Computed values

GGA-PBEsol run on TiNbRu4Al2 (R-3m), neutral Ti vacancy, 32-atom cell finished: DOS within ~0.4 eV of E_F = 0.597 states/eV per atom
r2SCAN+D3(BJ) run on Sn4S7Se (Pm, no. 6) finished: a = 6.370 Å, unit-cell parameter b = 3.681 Å, unit-cell edge length c = 11.98 Å
r²SCAN run on Al4P3As (Amm2, no. 38), P-site Sn (Sn_P) (site 2 of 2), 1 in 18 finished: cell spin magnetic moment = 1 Bohr magnetons, maximum spin magnetic moment on a single atom = 0.119 Bohr magnetons
DFT-LDA run on beryllium zinc oxide (BeZnO2) (I-42d, no. 122), (110) surface, 6.0 Å film finished: ionization potential (IP) = 6.7 eV
GGA-PBE run on CoAl (cobalt monoaluminide), (110) slab, about 8 Å thick, with Ti for the outermost Al finished: E_vac − E_F = 4.5 eV
GGA-PBEsol run on wurtzite BP (P63mc), (10-10) surface, 8.3 Å film finished: EA = 4.5 eV
PBE+D3(BJ) run on CdTeMoO6 (P-421m, no. 113), nanosheet, 1 layer finished: mean NN distance = 1.877 Å, thickness t measured between outermost atomic centres = 7.915 Å, a = 5.286 Å
GGA-PBE run on iron nickel boride (FeNiB2) (Pmc21, no. 26) (remark: doubtful) finished: DOS within ~0.2 eV of E_F = 0.234 states/eV per atom